Calculated properties

Within LDA + Kubo-Greenwood on PBEsol geometries, randomly placed H atoms on N sites in cubic TaN (tantalum mononitride) [Fm3̄m, no. 225] (concentration 12% on the nitrogen sublattice, 5.8 per 100 sites overall, frozen ions, orientationally averaged) (remark: not checked against measurements; may be somewhat high, as the method gives the perfect crystal a resistivity too; the perfect host distorts too; part may come from the host's own distortion) is found to have a residual (zero-temperature) resistivity of 82.6 uOhm cm and a residual resistivity per unit defect concentration of 14 μΩ cm per % of sites.
Within PBEsol + Kubo-Greenwood, randomly placed P atoms on Si sites in cubic NiSi₂ (nickel disilicide) [Fm3̄m, no. 225] (concentration 18% on the silicon sublattice, 12.1 per 100 sites overall, frozen ions, orientationally averaged) (remark: not checked against measurements) is found to have a residual (zero-temperature) resistivity of 45.7 uOhm cm and a residual resistivity per unit defect concentration of 3.8 μΩ cm per % of sites.